Simulation summary

We ran r²SCAN+rVV10 on a gain peak (mostly the O-H stretch of hydrogen-bonded OH bonded to Si) in the infrared difference spectrum (after less before, reacting groups only, field normal to the surface, 20 cm-1 line width) of the step O-SiMe3* + AlMe2(OiPr) → O-AlMe(OiPr)* + SiMe4 (earlier: SiMe3(NMe2) binds at O-H and loses NMe2 as HNMe2) on SiO2(101) (α-cristobalite, 4.9 single silanols/nm²) (1.6 nm² supercell) (remark: not checked against measurements; the product may have lower forms) and found that its ΔIIR gained per cell (equal-height single line) is 430 km/mol.